r2SCAN predicts that an In atom (bonded to 6 O; 3.53 Å from the defect) at an O vacancy holding one H (charge -1; as H on metal; the missing O was bonded to 1 In, 1 Ga and 1 Zn; nearest metals In at 1.8 Å, Zn at 1.9 Å, Ga at 2.1 Å, In at 2.7 Å and In at 3.5 Å) in amorphous InGaZnO4 (a-InGaZnO4) (remark: such values missed their lab check, which had only other elements; a learned potential made the glass; it may ionize in a larger cell; metals trap two of the electrons, and in HSE06 such forms are almost never as stable as charge +1) has a C_Q(¹¹⁵In) of 109 MHz and an asymmetry parameter η of the electric field gradient tensor of 0.39.